Task: estimate the PBEsol result for Ir on BO2-terminated BaZrO3 under −1.5% strain with Ti in the oxide surface region.
Answer: dead layer 0.421 Å of SiO₂ and work of separation 3.47 J/m²

Q: What does PBEsol slabs in finite fields give for Au on AO-ended BaZrO3 at +0% strain, with Ti in its skin?
A: The dead layer is -0.523 Å of SiO₂ and the capacitor's equivalent oxide thickness is 1.21 Å.

Task: estimate the PBEsol slabs in finite fields result for the SrIrO3/BaZrO3 interface (AO-terminated BaZrO3, −2% strain).
Answer: dead layer 0.367 Å of SiO₂ and capacitor's equivalent oxide thickness 1.22 Å